## reduced-density amorphous InGaZnO4 (ρ = 5.53 g cm⁻³), metal with a share of the trapped electrons at an O vacancy (charge 0)
r2SCAN results
remark: such values missed their lab check; a learned potential made the glass; some sites may ionize in a larger cell; some sites include a lasting rearrangement of the glass
average absolute value of e²qQ/h (C_Q) for ⁷¹Ga at 22 such sites occupied by gallium: 16.7 MHz
magnitude of the weakest ⁷¹Ga NMR quadrupolar coupling C_Q among 22 such Ga sites: 3.6 MHz
upper end of the range of unsigned ⁷¹Ga quadrupole couplings C_Q at 22 such gallium sites: 26.9 MHz
std. dev. (1σ) of abs(C_Q) for ⁷¹Ga over 22 sites where the atom is Ga: 6.0 MHz